DFT results

Task: estimate the PBEsol on rescaled r2SCAN geometries result for cleavage through a sheet of Cr on Ir sites in the (111) plane of Ir (space group Fm-3m) (Γ_Cr = 3.91 nm⁻² (1 per 4 primitive 2D cells), cell charge q = 0, cleaved between atomic planes spaced by 2.22 Å) (remark: not checked against measurements).
Answer: relaxed work of separation (both faces together) 5.65 J/m²

Task: estimate the r2SCAN+rVV10 on r2SCAN geometries result for cleavage through a sheet of Ir on Mo sites in the (100) plane of Mo (space group Im-3m) (2.52 Ir per nm² or 1 per 4 primitive cells of the plane, neutral cell, cut between atomic planes 1.58 Å apart) (remark: not checked against measurements; r2SCAN probably overstates the clean faces' magnetism).
Answer: relaxed work of separation (both faces together) 6.87 J/m²

Task: estimate the PBEsol on rescaled r2SCAN geometries result for cleavage on the (01-12) plane of Ni2Al3 (space group P-3m1) (Ni2Al3-type, both surfaces terminated by Ni and Al, cut at an interlayer spacing of 1.83 Å) (remark: not checked against measurements; the indices depend on the axes' setting, which may be turned 180° about c from the usual one).
Answer: relaxed work of separation (both faces together, in the 1×1 cell) 4.06 J/m², rigid work of separation (both faces together, unrelaxed) 4.18 J/m² and peak traction (in rigid separation, estimated at r2SCAN's peak opening) 27.3 GPa